Calculations on an O atom (bonded to 2 Zr at 2.02 to 2.20 Å and 1 W at 2.09 Å; 2.4 Å from the defect's centre; 1.8 Å into the orthorhombic Hf0.5Zr0.5O2 from the electrode's outer plane that the polarization points towards) at F on O's site (2.4 Å into the orthorhombic Hf0.5Zr0.5O2 from the electrode's outer plane that the polarization points towards) in a stack of orthorhombic Hf0.5Zr0.5O2 capacitor with W(001) electrodes and 6.0 excess oxygen atoms per nm² with LAK ΔSCF on r²SCAN geometries (remark: atoms' shifts narrowly missed their lab check; one small model of the interface; the stack has a lower, rebuilt form) yield an O 1s CLS vs. the same atom with the defect absent of 0.33 eV.
With HSE06 (partly with r²SCAN force constants) + T-matrix and Boltzmann transport, we obtain for zinc-site germanium (Ge_Zn) in ZnTe (zinc telluride) (charge state 0, 1×10²⁰ defects per cm³) (remark: the same calculation in r2SCAN missed its lab check; from a small supercell, whose images affect the defect strongly) a loss of lattice thermal conductivity (LTC) at 300 K of 59 % and a Δ(1/κ) at 300 K of 81 m K/kW.
Calculations on an O atom (bonded to 1 Si at 1.66 Å and 2 Al at 1.79 to 1.93 Å; 3.3 Å from the defect's centre; 0.2 Å into the amorphous Al2O3 from the interface) at an O vacancy with added 2 H (charge 0; 0.8 Å into the amorphous Al2O3 from the interface) in a stack of a-Al2O3 on a-SiO2 with r²SCAN ΔSCF on HSE06 geometries (remark: atoms' shifts narrowly missed their lab check; one small model of the interface) yield a ΔBE(O 1s) vs. the interior mean of defect-free amorphous Al2O3 of 0.23 eV.
With r²SCAN+rVV10, we obtain for the removal of one surface atom as AlF3(g) on AlN (0001) slab carrying 0.75 F per top Al plus 6.0 adsorbed HF per nm² (in-plane supercell area: 1.00 nm2) (remark: not checked against measurements; a rebuilt layer, which a real surface needn't reach; an upper bound; the polar slab has an unscreened field) a minimum removal energy over the sites sampled, any ligands coming from the surface of 3.09 eV.
With LAK on r²SCAN geometries, we obtain for an O atom (bonded to 2 In and 1 Zn; 3.20 Å from the defect) at two interstitial H from a split H2 (charge 0; as one H on metal and a hydroxyl; the metals nearest to either H are Zn at 1.7 Å, In at 2.1 Å, In at 2.6 Å, In at 2.8 Å and In at 2.9 Å) in a-InZnO (In:Zn = 2:1) (remark: such values missed their lab check; a learned potential made the glass) an electric quadrupole coupling constant C_Q of the O-17 nucleus of 5.00 MHz.
With r²SCAN+rVV10//rev-vdW-DF2, we obtain for Ni(acac)2 adsorbed on Al-terminated Ni2Al3(10-11) (acac: acetylacetonate) (remark: the same calculation in rev-vdW-DF2 missed its lab check on binding energies) an adsorption free energy in the harmonic approximation at 200 °C and 10 Pa of -4.26 eV, an adsorption free energy in the harmonic approximation at 300 °C and 10 Pa of -3.95 eV and an adsorption free energy in the harmonic approximation at 400 °C and 10 Pa of -3.64 eV.
Calculations on a superlattice of alternating (111) layers of rock-salt MgO and ZnO (2/1 cation-layer stacking, stress-free) with DFT-LDA (remark: not checked against measurements) yield an energy ΔE relative to a phase-separated mixture of 0.667 MgO (B1) and 0.333 ZnO (B4) of 68.3 meV per formula unit.
With LAK on r²SCAN geometries, we obtain for a Ga atom (bonded to 4 O; 2.69 Å from the defect) at an O vacancy holding two H (charge +2; as one H on metal and a hydroxyl; the missing O was bonded to 3 Ga; nearest metals Ga at 1.8 Å, Ga at 2.0 Å, Ga at 2.2 Å, Ga at 3.1 Å and Zn at 3.6 Å) in a-GaZnO (Ga:Zn = 5:1) (remark: such values missed their lab check; a learned potential made the glass) a quadrupole interaction constant C_Q of the ⁷¹Ga nucleus of 10.0 MHz.